Simulation summary

Pb5SnS4Se2 in Pm / PBEsol / calculated gap between filled and empty levels: 0.041 eV
Cd₂Hg₄Se₃Te₃ in Cm / r2SCAN / calculated gap between filled and empty levels: 0.000 eV
GeSiN₂O in Pc, Cl_O center (next to 1 Ge and 1 Si), sublattice concentration 1/8 / DD-r2SCANH / calculated gap between filled and empty levels: 2.842 eV / net spin moment of the cell: 1 μB / largest spin moment on one atom: 0.371 μB
TaNbP₂ in C2, Ti_Nb center (site 1 of 2), Ti doping level: 11.1% / PBEsol / calculated gap between filled and empty levels: 0.000 eV
Ge₃P₄ in P4̄3m, neutral Ge_P center, supercell of 28 atoms / rSCAN / calculated gap between filled and empty levels: 0.000 eV
Cd₄Sn₈Zn₄O₁₅N in Cm / rVV10 (remark: doubtful: the moment doesn't fit the electron count, so bands are partly filled on this k-mesh) / calculated gap between filled and empty levels: 0.000 eV
Sr2Cu2HfSe5 in C2/m, Co substituting for Cu, 25% Co / SOGGA / calculated gap between filled and empty levels: 0.000 eV
Fr2NiF6 in Fm-3m, neutral F interstitial, 36-atom cell / HSE06 / calculated gap between filled and empty levels: 2.220 eV / net spin moment of the cell: 1 μB / largest spin moment on one atom: 0.839 μB
CaSn₂S₅ in Pmmn, neutral Snᵢ center, supercell of 32 atoms / optB86b-vdW / calculated gap between filled and empty levels: 0.000 eV
Pb7S4Se3 in P1, As substituting for Se (site 2 of 3), 1 in 6 / HSE06 / calculated gap between filled and empty levels: 0.000 eV
In3AlP2As2 in C2, neutral In interstitial, 32-atom cell / PBEsol / calculated gap between filled and empty levels: 0.000 eV
BaAgBi in P6₃/mmc / GAM / calculated gap between filled and empty levels: 0.000 eV
C54 RuAl₂, vanadium-on-Ru substitution, sublattice concentration 1/8 / MS0 / calculated gap between filled and empty levels: 0.000 eV
Al₆PAs₅ in Cm, neutral v_Al center (site 3 of 4), supercell of 36 atoms / LDA / calculated gap between filled and empty levels: 0.000 eV
YPdAs in P31m, Ge_As center (next to 3 Pd and 6 Y), sublattice concentration 1/9 / MS-B86bl / calculated gap between filled and empty levels: 0.000 eV
ε-molybdenum trioxide, Zn_Mo center, Zn doping level: 25% / HSE06 / calculated gap between filled and empty levels: 1.460 eV / net spin moment of the cell: 4 μB / largest spin moment on one atom: 1.619 μB